| formula | space group | system | method | result |
|---|---|---|---|---|
| zincblende boron nitride | - | pair made of a vacant B site and a substitutional C impurity at the B site, q = -1, point group Cs | HSE06 at r²SCAN's lattice | minimum C-N bond distance at the defect site 1.402 Å |
| wurtzite aluminum nitride | P63mc | substitutional C impurity at the N site, q = +4, point group Cs | PBEsol at r²SCAN's lattice | C–N bond length at the defect 1.297 Å |